{"compound": "In3Sc2YSe6", "space_group": "C2/m", "system": "antisite Y on the In sublattice, 4h position, fractional coordinates 0, 0.16, 0.5, optimal growth conditions for forming this defect", "method": "r2SCAN+rVV10 with HSE06 band edges", "remark": "further charges may be stable", "defect formation energy E^f for a mid-gap Fermi level [eV]": 2.14}
{"compound": "Ca2Ba3Si2N6", "space_group": "C2/c", "system": "P substituting for Si, optimal growth conditions for forming the defect", "method": "r2SCAN with HSE06 band edges", "remark": "further charges may be stable", "formation energy at the VBM for charge state +1 [eV]": -1.64, "formation energy at the VBM for charge state -1 [eV]": 3.92}